DFT results

formula  symmetry  theory  remark  barrier to splitting gaseous H2 in r2SCAN [eV]  transition-state energy for splitting H2 in r2SCAN [eV]  energy of H2's fragments side by side in r2SCAN [eV]
Hf2In2C(0001)  P63/mmc  r2SCAN  on (0001), next to In  1.18  1.18  0.40